ordered BeTe0.75Se0.25 [P-43m] was studied in PET-MAD-S 1.6+D3(BJ) (machine-learned potential), where its mixing enthalpy with respect to F-43m BeTe and F-43m BeSe equals 24.85 meV atom⁻¹.